First-principles data

In₅Sn intermetallic [R32] (+1% biaxial strain in the (0001) plane) was studied in SevenNet-l3i5 (machine-learned potential) (remark: doubtful: it relaxed to a cell whose proportions differ from the given one's by over 8%), where its volume per atom equals 28 Å^3/atom.

Within r2SCAN, the barium strontium titanium oxide BaSrTi₂O₆ [Fm3̄m] is found to have a G_Hill of 120.7 GPa, a VRH Young's modulus of 297.3 GPa, an elastic stiffness coefficient c11 of 332.1 GPa, an elastic stiffness coefficient c12 of 111.4 GPa and an elastic stiffness coefficient c44 of 128.1 GPa.

Ni₂Pt₂Co₂FeMn [P4/mmm] was studied in PET-OMat-S (machine-learned potential), where its volume per atom equals 12 Å^3/atom.

Within PET-MAD-S 1.6 (machine-learned potential), FeAsS [P21/c] (+2% biaxial strain in the (100) plane) is found to have a ΔE vs. the undeformed cell of 12.91 meV atom⁻¹ and an average in-plane stress (tensile positive) of 6.940 GPa.

the barium zirconium oxide Ba₃Zr₂O₇ [I4/mmm] (+4.5% shear strain between [110] and [001]) was studied in optB88-vdW, where its harmonic average of the effective mass of holes over crystal directions equals 1.365 m_0, its ΔE vs. the undeformed cell equals 5.867 meV atom⁻¹ and its σ_shear equals 2.687 GPa.

Ni₂Pt₂GeSi₃ [Pm] was studied in PBE, where its DOS near EF (about ±0.2 eV) equals 0.344 states/eV per atom.

Within PBE, Au₂ClBr [I4₁md] is found to have a ΔHf of -0.2 eV atom⁻¹.

Within PBEsol, the lead cadmium telluride PbCd₂Te₃ [P3m1] (on the lattice of HgCd2Te3) is found to have a calculated minimum direct band gap of 1.295 eV.